DFT results

SevenNet-l3i5 (machine-learned potential) gives YCd4BiO4 in P4/mmm a Voigt–Reuss–Hill shear modulus of 17.86 GPa, a polycrystalline Young's modulus (Hill) of 49.23 GPa, an elastic constant C11 of 110.5 GPa, an elastic constant C12 of 65.84 GPa, an elastic constant C13 of 45.96 GPa and an elastic constant C33 of 82.54 GPa.